DFT results

slab model of the monoclinic Hf0.5Zr0.5O2 (011) surface (P21/c, free-standing, 8 cation layers), Hf and Zr in alternate planes, in-plane lattice relaxed, with areas as cut, bare by r²SCAN+rVV10 (remark: the same calculation in HSE06 missed its lab check; the k-mesh can miss a band edge) → IE from the bulk valence band edge (two-face mean) 6.42 eV